First-principles data

## hydroxylated monoclinic ZrO2(-111), with 4.5 bridging OH per nm², P atom (in C4H10O3P; bonded to 3 O and C) of reacted BuPO3H2 (split into C4H10O3P (on Zr) and H (on O)), coverage 0.75 per nm²
PBEsol ΔSCF on r2SCAN+rVV10 geometries results
remark: its lab check passed, but had no case like this; other products may be lower
core-level P 2p3/2 binding energy (from the vacuum level of the adsorbate-free surface, calibrated to one measured line): 137.56 eV

## Ru(0001), with a full layer of H in fcc hollows, P atom (bonded to 3 H, and to Ru of the surface) of intact adsorbed PH3, coverage 0.99 per nm²
r2SCAN ΔSCF on r2SCAN+rVV10 geometries results
remark: its lab check passed, but had no case like this
core-level P 2p3/2 binding energy (from the Fermi level, calibrated to one measured line): 131.10 eV

## bare β-Si3N4(0001), P atom (in PH2; bonded to 2 H, and to Si of the surface) of reacted PH3 (split into PH2 (on Si) and H (on N)), coverage 0.67 per nm²
r2SCAN ΔSCF on r2SCAN+rVV10 geometries results
remark: its lab check passed, but had no case like this; the surface is metastable, as it has a lower form; other products may be lower
core-level P 2p3/2 binding energy (from the vacuum level of the adsorbate-free surface, calibrated to one measured line): 134.94 eV

## amorphous SiO2 with 4.1 Si-CH3 per nm², P atom (in a molecule with no bond to the surface; bonded to 3 O and C) of intact adsorbed BuPO3H2, coverage 0.69 per nm²
PBEsol ΔSCF on r2SCAN+rVV10 geometries results
remark: its lab check passed, but had no case like this; one small patch, and a learned potential made the glass
core-level P 2p3/2 binding energy (from the vacuum level of the adsorbate-free surface, calibrated to one measured line): 137.68 eV

## bare α-Al2O3(0001), P atom (bonded to 3 H, and to Al of the surface) of intact adsorbed PH3, coverage 0.73 per nm²
PBEsol ΔSCF on r2SCAN+rVV10 geometries results
remark: its lab check passed, but had no case like this
core-level P 2p3/2 binding energy (from the vacuum level of the adsorbate-free surface, calibrated to one measured line): 137.65 eV

## NiAl(110) (clean surface), P atom (bonded to 2 Ni and 2 Al of the surface) of reacted PCl3 (split into P (on Al and Ni) and 3 × Cl (on Al and Ni)), areal coverage of 1.08 per square nanometer
PBEsol ΔSCF on r2SCAN+rVV10 geometries results
remark: its lab check passed, but had no case like this; other products may be lower
core-level P 2p3/2 binding energy (from the Fermi level, calibrated to one measured line): 128.13 eV